DFT results

1. AlN(000-1) covered with H, reaction SiH2Cl2(g) + H* → SiH2Cl* + HCl(g) (exchange with a surface group; the molecule's Cl atom bonds to the surface group's H atom, and the rest of the molecule stays on the surface) at a surface N atom, three in four outer atoms covered by H, A = 1.00 nm²: r²SCAN+rVV10 transition-state shift in the cell's outward dipole with respect to the surface before the reaction step -0.72 e Å, shift in the cell's dipole toward the vacuum after the step and purge of any gaseous product, referenced to the pre-step surface -0.32 e Å
2. Si(100)-(2×1), with one H on each dimer atom, etch step (*Si)2(*SiH)SiF + HF(g) → (*Si)(*SiH)SiF2 + *SiH (HF breaking the Si-Si back bond; doped with P; P in place of a subsurface Si, two bonds from the site), 1.18 nm² cell: r²SCAN+rVV10 (remark: a state is metallic, and so sensitive to the k-mesh) difference in outward supercell dipole between the transition state and the starting surface (TS minus surface) -0.10 e Å, TS Hirshfeld charge (reacting F atom) -0.18 e, TS Hirshfeld charge (reacting H atom) 0.02 e
3. β-phase Si3N4 (0001) surface functionalized with chlorine at 6.0 atoms/nm² and NH at 6.0 groups/nm², etch step (*N)2SiCl2 + HF(g) → (*N)SiCl2F + *NH (HF breaking the Si-N back bond; once the site has reacted with 1 HCl; the site also has a dative bond to *NH2), periodic slab with a lateral area of 1.50 nm²: r²SCAN+rVV10 difference in outward supercell dipole between the transition state and the starting surface (TS minus surface) -0.05 e Å